formula; space group; method; remark; SF, summed over both spins [Å⁻²]; vF (Fermi-surface average) [×10⁵ m/s]; electronic density of states at the Fermi energy, N(EF) [states/(eV atom)]
MgAg2Zn; Fm-3m; r2SCAN meta-GGA; not checked against measurements; 34.7; 14.4; 0.251
CaCo2Si2; I4/mmm; r2SCAN meta-GGA; not checked against measurements; 18.8; 5.66; 0.317
purple plague (AuAl2); Fm-3m; r2SCAN meta-GGA; not checked against measurements; 30.0; 12.4; 0.293
B19 MoRh; Pmma; r2SCAN meta-GGA; "not checked against measurements; the lattice has imaginary phonons at 295 K in one or more functionals"; 48.3; 6.38; 0.730
cubic Li₂RhAl; F4̄3m; RPBE; not checked against measurements; 30.7; 8.12; 0.335
CaCu5-type YCu₅; -; RPBE; not checked against measurements; 30.5; 6.68; 0.472
orthorhombic elemental gallium; Cmcm; LAK; "not checked against measurements; the lattice has imaginary phonons at 295 K in one or more functionals"; 41.6; 16.8; 0.300
tetragonal CaRh₂Ge₂; I4/mmm; TASK; not checked against measurements; 16.8; 7.58; 0.260
ZrSi2; Cmcm; LAK; not checked against measurements; 12.6; 7.04; 0.198
orthorhombic NbIr; Pmma; r2SCAN with spin–orbit coupling; "not checked against measurements; the lattice has imaginary phonons at 295 K in one or more functionals"; 35.1; 4.90; 0.794
nickeline (nickel monoarsenide); P6₃/mmc; r2SCAN with spin–orbit coupling; "not checked against measurements; the lattice has imaginary phonons at 295 K in one or more functionals"; 35.8; 7.59; 0.453
hcp Mg; P63/mmc; DFT (PBEsol); not checked against measurements; 32.4; 11.6; 0.415